DFT results

Compound & Space group & Case & Theory & Remark & Result \\
\hline
amorphous Al3O3N & - & one H2 molecule, at one cell's lowest site, centred 2.27 Å from the nearest atom of the undisturbed glass, closest contact H to O 2.07 Å & r²SCAN on r²SCAN+rVV10 geometries & not checked against measurements; a learned potential made the glass; for the intact gas, which may also react with the glass & solution energy (from the free gas, negative if bound) 0.54 eV \\
amorphous In-Ga-Zn-O (In:Ga:Zn = 3:2:1) & - & Ga atom (bonded to 4 O at 1.84 to 1.90 Å) (the lower in coupling of 2 such), defect-free, quenched sample 2 & HSE06 on r²SCAN geometries & such values missed their lab check; a learned potential made the glass & quadrupole coupling C_Q of ⁷¹Ga 19.4 MHz \\
beta-Si3N4 & P63/m, hexagonal & substitutional phosphorus on the silicon site (PSi), net spin 1 μB at charge -2 and 0 μB at charge -3 & HSE & it has rearranged away from the named sites; one charge is never the lowest (negative U) & mass-weighted displacement ΔQ between the charge states (-2/-3) 2.18 amu^½ Å; largest displacement of an atom between the charge states (-2/-3) 0.27 Å \\
NH3 adsorbed on Hf/N-terminated HfN(100) & - & - & detailed balance with unit sticking on RPBE//rev-vdW-DF2 & the same calculation in rev-vdW-DF2 missed its lab check on binding energies; the program warned about an electronic state & log10 of the desorption rate constant in s⁻¹ (200 °C) 9.6; log10 of the desorption rate constant in s⁻¹ (300 °C) 10.5; log10 of the desorption rate constant in s⁻¹ (400 °C) 11.1 \\